Calculated properties

Q: What does DFT-r2SCAN give for Zr incorporated on the Cu sublattice in Cu2CdSiS4 (Pmn21, orthorhombic) (doped with 25% zirconium)?
A: The net magnetic moment of the simulation cell (spin only) is 0.958 Bohr magnetons and the max. atomic spin moment ms is 0.340 Bohr magnetons.

Task: estimate the DFT-r2SCAN result for C incorporated on the O sublattice (next to 4 Ca) in cubic pyrochlore Ca2Nb2O7 (1 of 28 replaced).
Answer: net magnetic moment of the simulation cell (spin only) 2.078 Bohr magnetons

Task: estimate the DFT-r2SCAN result for a neutral Sn-site vacancy in Sr2PbSnO6 (P21/c, monoclinic) (calculated in a cell of 40 atoms).
Answer: net magnetic moment of the simulation cell (spin only) 4 Bohr magnetons and max. atomic spin moment ms 0.649 Bohr magnetons

Task: estimate the DFT-PBEsol result for B incorporated on the C sublattice (site 1 of 2) in NaLa2C3O9F (P-6m2, hexagonal) (1 of 9 replaced).
Answer: net magnetic moment of the simulation cell (spin only) 0.914 Bohr magnetons and max. atomic spin moment ms 0.152 Bohr magnetons

Task: estimate the DSH result for Ti incorporated on the vanadium sublattice in Rb2VMnF6 (Fm-3m, cubic) (1 of 4 replaced).
Answer: net magnetic moment of the simulation cell (spin only) 9 Bohr magnetons and max. atomic spin moment ms 4.711 Bohr magnetons

Task: estimate the DFT-PBEsol result for As substituting for Te in LaYO2Te (I4mm) (1 in 5) (remark: doubtful).
Answer: net magnetic moment of the simulation cell (spin only) 0.369 Bohr magnetons and max. atomic spin moment ms 0.158 Bohr magnetons

Q: What does DFT-PBEsol give for Pb incorporated on the P sublattice (3-fold site) in MgP2 (Cmce, orthorhombic) (1 of 48 replaced) (remark: doubtful)?
A: The net magnetic moment of the simulation cell (spin only) is 0.500 Bohr magnetons and the max. atomic spin moment ms is 0.067 Bohr magnetons.

Task: estimate the DFT-PBEsol result for Br incorporated on the Cl sublattice (next to 1 V) in K2VCl3F (Immm, orthorhombic) (1 of 15 replaced) (remark: not the ground state).
Answer: net magnetic moment of the simulation cell (spin only) 15 Bohr magnetons and max. atomic spin moment ms 2.289 Bohr magnetons

Task: estimate the rVV10 result for Sn substituting for Ga (next to 1 In and 3 Se) in InGaSe2 (P-6m2) (1 in 12) (remark: doubtful).
Answer: net magnetic moment of the simulation cell (spin only) 0.333 Bohr magnetons and max. atomic spin moment ms 0.043 Bohr magnetons

Q: What does DFT-PBEsol give for Sc substituting for V in YVO4 (I41/amd) (1 in 6)?
A: The net magnetic moment of the simulation cell (spin only) is 2 Bohr magnetons and the max. atomic spin moment ms is 0.330 Bohr magnetons.

Task: estimate the DFT (LDA) result for Fe incorporated on the Cr sublattice in CrMnO4 (Cmcm, orthorhombic) (1 of 6 replaced) (remark: not the ground state).
Answer: net magnetic moment of the simulation cell (spin only) 31.92 Bohr magnetons and max. atomic spin moment ms 4.057 Bohr magnetons

Q: What does DFT-r2SCAN give for a neutral Li-site vacancy in FrLiWO4 (I-4, tetragonal) (calculated in a cell of 28 atoms)?
A: The net magnetic moment of the simulation cell (spin only) is 1 Bohr magnetons and the max. atomic spin moment ms is 0.088 Bohr magnetons.

Task: estimate the DFT-HSE06 result for Cs substituting for Ba in Ruddlesden-Popper Ba2ZrO4 (I4/mmm) (1 in 10) (remark: doubtful).
Answer: net magnetic moment of the simulation cell (spin only) 1 Bohr magnetons

Q: What does DFT-HSE06 give for Hf substituting for U in USbTe (P4/nmm) (1 in 8)?
A: The net magnetic moment of the simulation cell (spin only) is 20.42 Bohr magnetons and the max. atomic spin moment ms is 2.783 Bohr magnetons.

Q: What does optB88-vdW give for a neutral Cd vacancy (site 1 of 4) in Cd2ZnSSe2 (Pm) (48-atom cell) (remark: doubtful)?
A: The net magnetic moment of the simulation cell (spin only) is 0.482 Bohr magnetons and the max. atomic spin moment ms is 0.054 Bohr magnetons.

Task: estimate the DFT-r2SCAN result for a neutral Sb-site vacancy in UAsSb (P4/nmm, tetragonal) (calculated in a cell of 24 atoms) (remark: doubtful).
Answer: net magnetic moment of the simulation cell (spin only) 0.000 Bohr magnetons

Task: estimate the DFT-PBEsol result for In incorporated on the Hg sublattice in Mg2Cd3HgTe6 (P3m1, trigonal) (1 of 4 replaced) (remark: doubtful: the moment doesn't fit the electron count, so bands are partly filled on this k-mesh).
Answer: net magnetic moment of the simulation cell (spin only) 0.555 Bohr magnetons and max. atomic spin moment ms 0.092 Bohr magnetons

Task: estimate the EV93 result for Sn substituting for Ni in ilmenite NiTiO3 (R-3) (12.5% Sn) (remark: not the ground state).
Answer: net magnetic moment of the simulation cell (spin only) 11.99 Bohr magnetons and max. atomic spin moment ms 1.474 Bohr magnetons

Q: What does TASK give for Cd incorporated on the In sublattice in YSc2InN4 (Cmmm, orthorhombic) (1 of 6 replaced)?
A: The net magnetic moment of the simulation cell (spin only) is 1 Bohr magnetons and the max. atomic spin moment ms is 0.130 Bohr magnetons.

Task: estimate the DFT-PBEsol result for N incorporated on the O sublattice (6-fold site) in tetragonal SrTiO3 (I4/mcm, tetragonal) (doped with 4.17% nitrogen).
Answer: net magnetic moment of the simulation cell (spin only) 1.001 Bohr magnetons and max. atomic spin moment ms 0.358 Bohr magnetons

Task: estimate the DFT-HSE06 result for a neutral P-site vacancy (next to 1 Ga and 3 In) in InGa3P2As2 (P3m1, trigonal) (calculated in a cell of 32 atoms) (remark: doubtful).
Answer: net magnetic moment of the simulation cell (spin only) 0.500 Bohr magnetons and max. atomic spin moment ms 0.065 Bohr magnetons

Task: estimate the r2SCAN+rVV10 result for As incorporated on the Zn sublattice in ZnTe (P6422, hexagonal) (1 of 12 replaced).
Answer: net magnetic moment of the simulation cell (spin only) 1 Bohr magnetons and max. atomic spin moment ms 0.407 Bohr magnetons

Task: estimate the DFT-PBEsol result for a neutral N vacancy (3-fold site) in SrMg2WN4 (Pmn21) (32-atom cell).
Answer: net magnetic moment of the simulation cell (spin only) 1 Bohr magnetons and max. atomic spin moment ms 0.164 Bohr magnetons

Task: estimate the DFT-r2SCAN result for P substituting for O in delafossite CuAlO2 (R-3m) (1 in 14).
Answer: net magnetic moment of the simulation cell (spin only) 1 Bohr magnetons and max. atomic spin moment ms 0.231 Bohr magnetons